Simulation summary

At the DFT (LDA) level, Co impurity at the fcc Rh Σ9 (221)[11̄0] symmetric tilt GB (on Rh sites, solute coverage 2.31 atoms/nm²) shows a magnetic moment of the Co solute of 1.28 μB.

At the DFT-PBEsol level, Co substituting for Al at the Σ3 (112)[1-10] symmetric tilt grain boundary in L12 Al3Sc (1.22 solute atoms per nm²) (remark: the functionals differ on the solute's moment) shows a magnetic moment of the Co solute of 0.00 μB.

At the DFT-PBEsol level, the Co-substituted Σ5 (210)[001] STGB (Ni site) of CsCl-type NiAl (with 5.45 solute atoms per square nanometre) (remark: the solute's site lies off the boundary plane; the functionals differ on the solute's moment) shows a magnetic moment of the Co solute of 0.11 μB.